Calculated properties

Q: What does r2SCAN meta-GGA give for LiVOF4 (space group P2_1/c)?
A: The average net Bader charge per Li atom is 0.93 e, the average net Bader charge per V atom is 2.46 e, the average net Bader charge per O atom is -0.70 e and the average net Bader charge per F atom is -0.67 e.

Task: estimate the r2SCAN+rVV10 result for Ba2BiSnTe5 (space group Cmc2_1).
Answer: average net Bader charge per Ba atom 1.42 e, average net Bader charge per Bi atom 0.81 e, average net Bader charge per Sn atom 0.67 e and average net Bader charge per Te atom -0.86 e